DFT results

As measured, Ho (P63/mmc) has a shear modulus of 26.4 GPa (hcp, 300 K), a Young's modulus of 66.9 GPa (polycrystal, 298 K), a Poisson's ratio of 0.231 (hcp, 300 K), a C11 of 76.2 GPa (hcp, single crystal, 300 K), a C12 of 26.1 GPa (hcp, 300 K) and a C13 of 21.5 GPa (hcp, 300 K).
Q: What does vdW-DF3-opt2 give for hcp holmium?
A: The isotropic modulus of rigidity is 27.1 GPa, the E_iso is 67.5 GPa, the isotropic transverse contraction ratio is 0.245, the C11 is 75.8 GPa, the C12 is 21.9 GPa and the C13 is 28.3 GPa.

Experimentally, Ta5Ge3 (I4/mcm) has a = 6.599, c = 12.01 Å (α).
Task: estimate the PBE0 result for Ta5Ge3 in I4/mcm.
Answer: length of lattice vector a 6.617 Å and lattice parameter c 12.023 Å